Simulation summary

Crystal  Symmetry  System  Method  Remark  Result
YAlN$_2$  R$\bar{3}$m, No. 166  (11$\bar{2}$0) facet, d$_{slab}$ = 8.0 Å  DFT-LDA  doubtful: it includes the strain energy of another functional's geometry  surface energy γ 2.4 J m⁻²
ordered Hf$_{0.5}$Ti$_{0.5}$Si$_4$C$_5$  Cm, No. 8  -  GGA-PBE  -  cell volume per atom 11 Å^3/atom
Re$_2$N  P6$_3$/mmc, No. 194  neutral $\mathrm{B_{i}}$ center, 24 atoms per supercell  GGA-PBEsol  -  greatest distance moved by any host atom 0.155 Å
nantokite (copper monochloride)  -  (110) facet, d$_{slab}$ = 13.1 Å  GGA-PBE  doubtful: the cells may differ in a second way, such as a distortion that only some of them made, so their differences needn't come from the stated change  E$_{vac}$ − E$_{CBM}$ 3.5 eV